DFT results

With HSE, we obtain for orthorhombic Ca$_{2}$BN$_{2}$F (Pnma) a computed least direct gap of 4.13 eV.
With r²SCAN, we obtain for Y2SnTe (R-3m) a volume of 30.3 Å³ per atom.
Calculations on hexagonal Sr$_{3}$CoC$_{3}$N$_{3}$ (P6$_{3}$/m) with Boltzmann equation in r2SCAN yield a share of the lattice thermal conductivity that is tunnelling between modes in r2SCAN at 300 K of 12.24 %, a ratio of the best direction's lattice thermal conductivity to the worst's at 300 K by the Boltzmann equation in r2SCAN of 1.80, a lattice thermal conductivity in its worst direction at 300 K by the Boltzmann equation in r2SCAN of 1.81 W/(m K), a mean width of the phonons, as a share of their frequency, in r2SCAN at 300 K of 3.5 % and a mean lattice thermal conductivity at 300 K by the Boltzmann equation in r2SCAN of 2.30 W/(m K).
With r2SCAN with independent particles and HSE06's gap, we obtain for SrY2O4 (Pnma) (gap: HSE06, wavelength: 589, thickness: 500) a spread of the onset of absorption between polarisations of 0.18 eV, an absorption coefficient at 589 nm of 0.00 per μm, a limiting solar efficiency of a film 500 nm thick of 0.0 %, an electronic permittivity by independent particles of 3.63 and a Abbe number of 45.2.
With HSE06 with spin-orbit coupling where it matters, averaged at 300 K, over all directions, we obtain for orthorhombic VCa$_{3}$N$_{3}$ (Cmcm) a mean hole mass in HSE06 of 1.46 mₑ.
Calculations on Mn5Si3-type Y$_{5}$Si$_{3}$ with r²SCAN yield a spin polarisation of the current, negative for the minority spin of 0.00 %, a lowest plasma frequency of any direction of 1.62 eV, a highest plasma frequency of any direction of 1.70 eV, a resistivity times mean free path of 43.8 10⁻¹⁶ Ω m², a resistivity times mean free path, along the best axis of 35.7 10⁻¹⁶ Ω m² and a resistivity times mean free path, along the worst axis of 49.4 10⁻¹⁶ Ω m².
Calculations on kesterite ZnCu$_{2}$SiTe$_{4}$ with HSEsol yield a computed least direct gap of 1.56 eV, a density of 5.84 g/cm³ and an energy above competing phases of -11 meV/atom. Experiment gives ZnCu2SiTe4 (stannite, I-42m) a band gap of 1.47 eV (300 K, direct). Experiment gives ZnCu2SiTe4 (tetragonal) a density of 5.795 g/cm³ (from X-ray cell).
With r2SCAN+rVV10, we obtain for YPdF6 (P-1) a largest atomic moment of 0.62 μB, a magnetisation of 0.00 T and a lead of parallel spins over the best other order of -2 meV per magnetic atom.
With r²SCAN, we obtain for rhombohedral Bi$_{3}$Y$_{4}$Te (R-3m) a ratio of the second-greatest to the greatest of the three principal plasma energies of 1, a share of sunlight that a flat surface absorbs of 61 %, a transmittance of daylight through a film 200 nm thick of 0.00 %, a plasmonic quality −ε1/ε2 at 555 nm of 0.00, a reflectance at 555 nm of 40 % and a contrast of the reflectance between polarisations at 555 nm of 1 points.
With AMSET without the carriers' screening of phonons (r2SCAN's bands fitted to HSE06's, with spin-orbit coupling), we obtain for monoclinic Sr$_{4}$SeS$_{3}$ (C2/m) a share of polar phonons in the pure crystal's scattering of electrons at 300 K of 99 %, a ratio of the best axis's peak power factor with electrons at 300 K by AMSET to the worst axis's at that doping of 1.0, a peak power factor with electrons at 300 K by AMSET along the best axis of 4.6 μW/(cm K²), a conductivity with 10¹⁹ electrons per cm³ at 300 K by AMSET of 43 S/cm and a mobility with 10¹⁹ electrons per cm³ at 300 K by AMSET of 27 cm²/(V s).
Calculations on tetragonal SnBeCu$_{2}$Te$_{4}$ (I-4) with strained cells' levels (r2SCAN, without spin-orbit coupling) yield an electrons' deformation potential of 3.5 eV.
With Boltzmann equation in PET-MAD, on a structure that the potential relaxed and DFT didn't, we obtain for Ag2ZnSiS4 (I-4) (temperature: 300) a mean lattice thermal conductivity at 300 K by the Boltzmann equation in a learned potential of 0.587 W/(m K), a lattice thermal conductivity in its best direction at 300 K by the Boltzmann equation in a learned potential of 0.62 W/(m K), a lattice thermal conductivity in its worst direction at 300 K by the Boltzmann equation in a learned potential of 0.52 W/(m K), a ratio of the best direction's lattice thermal conductivity to the worst's at 300 K by the Boltzmann equation in a learned potential of 1.20, a mean lattice thermal conductivity with one isotope of each element at 300 K by the Boltzmann equation in a learned potential of 0.60 W/(m K) and a mean width of the phonons, as a share of their frequency, at 300 K by the Boltzmann equation in a learned potential of 5.39 %.
With r2SCAN+U, we obtain for tetragonal MnHgMg$_{6}$O$_{8}$ (P4/mmm) a density of 5.25 g/cm³ and an energy above competing phases of 233 meV/atom.
With G0W0 from PBEsol, we obtain for D019 Fe$_{3}$Ge (P6$_{3}$/mmc) a lifetime of electrons at 2 eV by G0W0 from PBEsol of 2.6 fs, an inelastic mean free path of electrons at 2 eV by G0W0 from PBEsol of 0.9 nm, an inelastic mean free path of electrons at 5 eV by G0W0 from PBEsol of 1.0 nm, a lifetime of holes at 2 eV by G0W0 from PBEsol of 2.9 fs, an inelastic mean free path of holes at 2 eV by G0W0 from PBEsol of 0.4 nm and a ratio of majority to minority electrons' paths at 2 eV by G0W0 from PBEsol of 9.7.
With r2SCAN+U, we obtain for rhombohedral AlFeLa$_{2}$O$_{6}$ (R-3) a formation energy of -3.26 eV per atom.
With r²SCAN, we obtain for the (041) surface of Mn3Al2B2 (Cmmm) a surface energy of 1.89 J/m².
With r2SCAN+rVV10, we obtain for the (10-11) surface of 3R-calcium digermanide a work function of 4.12 eV.
Calculations on the (100) surface of Fe6Ga5 (C2/m) with r²SCAN yield a surface energy of 1.71 J/m².
With r²SCAN, we obtain for tetragonal Ga$_{2}$ZnGeN$_{4}$ (I-42m) a bulk modulus of 193 GPa.
Calculations on orthorhombic GaPdY (Pnma) with r²SCAN yield a spin polarisation of the current, negative for the minority spin of 0.00 %, a lowest plasma frequency of any direction of 3.08 eV, a highest plasma frequency of any direction of 4.12 eV, a resistivity times mean free path of 16.0 10⁻¹⁶ Ω m², a resistivity times mean free path, along the best axis of 13.4 10⁻¹⁶ Ω m² and a resistivity times mean free path, along the worst axis of 25.0 10⁻¹⁶ Ω m².
With HSE, we obtain for tetragonal GaCu$_{3}$S$_{4}$ (I-42m) a formation energy of -0.41 eV per atom.
Calculations on the (10-1) surface of Li3RuO4 (P2/c) with r²SCAN yield a surface energy of 1.03 J/m².
With r2SCAN+rVV10, we obtain for monoclinic AcSeBr (P2$_{1}$/c) a formation energy of -2.36 eV per atom.
Calculations on monoclinic Zn$_{2}$Sr$_{2}$As$_{3}$ (C2/m) with an optimally tuned hybrid (PBE-based, with a spin-orbit correction) yield a computed excess of the least direct gap over the band gap, by the optimally tuned hybrid of 0.04 eV.